Simulation summary

When Cs2SeI6 in Fm-3m is calculated with r2SCAN (remark: without LO-TO splitting), the highest phonon wavenumber at q = 0 (without LO–TO splitting) is 175 cm^-1.
When TlSnSbBr6 in P312 (-1.2% biaxial strain in the (0001) plane) is calculated with r2SCAN, the calculated smallest direct gap is 2.247 eV.
When SnHfO4 in Pm is calculated with r2SCAN, the V/N is 12 Å³ per atom.
We ran HSE06 on Zn3PbSSe3 in Pmm2 ([010] axis strained uniaxially by +0.5%) and found that its calculated smallest direct gap is 2.263 eV.
When Li3NbO4 in I-42m is calculated with HSE06, the CBM effective mass is 2.25 m₀.
When Ta7Ti in P4/mmm is calculated with PBEsol, the V/N is 17 Å³ per atom.
When CsKGe2Sb2 in P3m1 is calculated with PET-OMat-S (machine-learned potential), the G_VRH is 13.95 GPa, the E_VRH is 34.82 GPa, the elastic stiffness constant C11 is 44.24 GPa, the elastic stiffness constant C12 is 15.62 GPa, the elastic stiffness constant C13 is 12.20 GPa and the elastic stiffness constant C33 is 39.54 GPa.
When Ge2As2Te5 in P-3m1 (+0.5% uniaxial strain along [0001]) is calculated with r²SCAN+rVV10, the cell parameter a is 4.111 angstrom, the lattice parameter c is 16.96 angstrom, the mass per unit volume is 6.240 g/cm³, the average nearest-neighbour interatomic distance is 2.888 angstrom, the shortest center-to-vertex distance in the As coordination polyhedron is 2.830 angstrom and the longest As bond length in the first coordination shell is 3.018 angstrom. Experimentally, unstrained Ge2As2Te5 (trigonal, P-3m1) has a = 4.084, c = 17.01 Å and a density of 6.3 g/cm³ (X-ray density).
We ran PBEsol on SnAg2SiTe4 in Ama2 and found that its E_form is 0.0 eV per atom.
When Xe in P63/mmc is calculated with rVV10, the CBM effective mass is 0.35 m₀.
We ran TM on YSc5SiSe3S2 in Cm and found that its density of states within about 0.4 eV of the Fermi energy is 0.446 states/eV per atom.
When Al3Ta2 in I4/mmm is calculated with MACE-MPA-0 (machine-learned potential), the E_form is -0.1 eV per atom. In experiments on Al3Ta2 (phase not stated), the formation enthalpy is -94.6 kJ/mol (298 K, Knudsen effusion mass spectrometry).